When a surface Ru atom (bonded to H and 9 Ru; level with the adsorbate-free surface's top heavy atom) beside intact adsorbed Pt(MeCp)Me3 on clean Ru(0001) (coverage 0.99 per nm²) is calculated with r2SCAN ΔSCF on r2SCAN+rVV10 geometries (remark: its lab check passed, but had no case like this; partly dissociated, with a bond stretched by over 18%; at best metastable, as a reacted form is lower), the Ru 3d5/2 BE (vs. E_F, one-point calibration to experiment) is 279.69 eV, the E_B(Ru 3d5/2) − E_B(substrate Ru 3d5/2) is -0.31 eV, the initial-state component of the Ru 3d5/2 binding energy shift with respect to the substrate line is -0.26 eV and the ΔBE_final(Ru 3d5/2) vs. substrate peak is -0.05 eV.